Crystal  Symmetry  System  Method  Remark  Calculated band gap [eV]  experiment
Fe2Ag3Ge  P63/mmc  -  PBEsol+DMFT  -  0.0  -
Pb₂CoNbO₆  Fm3̄m  -  mBEEF  doubtful: the cells may be in different spin or electronic states, so their differences needn't come from the stated change  1.5  -
C₂H₈ClNOSn  P1̄  -  B3PW91  -  5.2  -
MnPd₈  I4/mmm  AFM stacking of FM (101) layers  HSE  -  0.0  -
Sn₂Si₄C₃Ge₃  Pmm2  ε_biax = +2% in the (010) plane  AM05  -  0.0  -
PdIn₂  I4/mcm  -  LDA (VWN)+SOC  -  0.0  -
MgSnO₂  Pmn2₁  in the CdSnO₂ lattice  HSE06@PBE  -  3.0  -
Sr₃Au₂Sn₃Pb  P1  P1-ordered, unlike-pair fraction 50%  HSE  -  0.0  -
Pr₂Zr₂O₅S₂  I4/mmm  at 2.5 GPa  HSE  -  2.9  -
NbPt₂Se₃Te₃  P3m1  -  HSE06+D3(BJ)  -  0.0  -
CN2OSe2  P212121  at 1 GPa  r2SCAN+D3(BJ)  -  1.2  -
Ga2TeSe4  I4/m  +2% uniaxial strain along [001]  HSE  -  2.3  -
Li₃Ge  Fm3̄m  -  HSE  -  0.0  -
low cristobalite (silica)  -  [001]–[110] shear strain: +3%  PBEsol+D3  -  5.7  unstrained SiO2 (α-quartz, P3121): band gap 8.9 eV
MgPd4O8  R-3m  +2.4% shear strain between [11-20] and [1-100]  HSE  doubtful  1.1  -
KBaP  F4̄3m  ε_biax = -1.2% in the (110) plane  rSCAN  -  1.4  -
HfPt₂Se₅Te  P3m1  ε_biax = +0.75% in the (0001) plane  HSE12s+SOC  -  0.0  -
In2Ga2Al3As7  R3m  -  HSE  -  1.0  -
Mg₂Cd₃Se₄Te  Imm2  in the Mg₂Zn₃Se₄Te lattice  AK13  -  2.7  -
Ti₄MnPd₃  P4/mmm  -  GGA-PBEsol  -  0.0  -
ZrSi2  P6422  on the lattice of TaSi2  HSE12s  -  0.0  unstrained ZrSi2 (Cmcm): band gap 0 eV (metallic, no gap)
Sn₂ZnBi₂  I4/mmm  -  GGA-PBEsol  -  0.0  -
LuAP (LuAlO₃)  R3m  -  r²SCAN  -  4.4  -
C6H6N2OTe2  P21  -  MN12-SX  -  1.0  -
TaNbWMo  P4/nmm  -  HSE12s  -  0.0  -
NaNbWO₆  P4̄2₁m  -  DD-r2SCANH  -  4.5  -
ScIn3S6  R32  R32 order with 38% unlike pairs  GGA-PBEsol  -  1.2  -
NbMo₂O₈  P3̄m1  -  HSE  -  0.0  -
In₄GaP₂As₃  Cm  -  B1WC  -  0.7  -
Al₄AsSb₃  Pmm2  -  r²SCAN  -  1.1  -
Pb2RuBiO6  Fm-3m  on the lattice of Ba2RuBiO6  GGA-PBEsol  -  0.0  -
ZrAu₈  I4/mmm  -  HSE  -  0.0  -